First-principles data

crystal  space group  case  method  result
CaMgAgGa  F-43m, #216  Li substitutional on Ag (Li_Ag), 1 of 8 replaced  r²SCAN  lattice parameter a 6.979 angstrom; average nearest-neighbor distance at the 8-coordinate dopant site 3.056 angstrom; change in average atomic volume 0.306 %
La4PdSeO2  P2/m, #10  -  GGA-PBEsol  lattice parameter a 6.982 angstrom; b-axis lattice constant 3.831 angstrom; lattice parameter c 6.744 angstrom; ρ_calc 7.496 g cm⁻³; average nearest-neighbor distance 2.693 angstrom; mean bond length at the O site for 6-fold coordination 2.609 angstrom
Nb2Mn3Pt  R-3m  Ag substituting for Pt, 1 in 4  r²SCAN  lattice parameter a 4.741 angstrom; lattice parameter c 12.82 angstrom; average nearest-neighbor distance at the 12-coordinate dopant site 2.686 angstrom; change in average atomic volume 0.358 %
ordered Cd0.25Mg0.75Te  Pmm2, #25  -  HSE  lattice parameter a 4.589 angstrom; b-axis lattice constant 9.168 angstrom; lattice parameter c 6.479 angstrom; ρ_calc 4.238 g cm⁻³; average nearest-neighbor distance 2.801 angstrom; mean bond length at the Mg site for 4-fold coordination 2.796 angstrom